Calculations on the band of the Si-O stretch of OH bonded to Si (mixed with the motion of the slab's own bonds; bend of OH bonded to Si; the higher in wavenumber of 2 such; 6 modes per cell) at the reacting site before the step O-MoOCl3* + NH3 → O-MoOCl2(NH2)* + HCl (earlier: MoOCl4 binds at O-H and loses Cl as HCl) on α-cristobalite SiO2(101) with 4.9 single silanols per nm² (1.6 nm² cell) with r2SCAN+rVV10 yield an average bond length for the stretching mode of 1.622 Å, a longitudinal interatomic force constant (Cartesian IFC) of the bond of 27.7 eV/Å² and a participation of the named motion in the band of 56 %.